{"compound": "monoclinic Sc₃Al₂InN₆", "space_group": "Cm", "method": "PET-MAD-S 1.6 (machine-learned potential)", "ΔE_f [eV/atom]": -1.49}
{"compound": "hexagonal ZnLa₂P₂Te", "space_group": "P-6m2", "method": "PET-OMat-S+D3(BJ) (machine-learned potential)", "ΔE_f [eV/atom]": -0.96}